Simulation summary

When a neutral Fe vacancy in Sr2FeH6 (Fm-3m) (36-atom cell) is calculated with r2SCAN+rVV10, the total spin magnetic moment of the cell is 2 μB and the max. atomic spin moment m_s is 0.773 μB. We ran HSEsol on a S-on-P substitution (S_P) (site 1 of 3) in ordered AlP0.5As0.5 (Pm, #6) (16.7% S) (remark: doubtful) and found that its total spin magnetic moment of the cell is 0.000 μB and its max. atomic spin moment m_s is 0.000 μB.